- CaCl2 (Fm-3m): SevenNet-l3i5 (machine-learned potential) formation energy per atom -2.39 eV/atom; vs expt.: CaCl2 (Pnnm): formation enthalpy -190.6 kcal/mol (291 K)